Simulation summary

Hf2CN (P6_3/mmc, #194) by DFT (PBEsol) → calculated energy band gap 0.00 eV